Computed values

ordered NiSi₀.₁₂₅Ge₀.₈₇₅ (R3)
functional: OFR2
remark: doubtful: it includes the strain energy of another functional's geometry
mixing enthalpy with respect to P213 NiSi and P213 NiGe: 5.140 meV/atom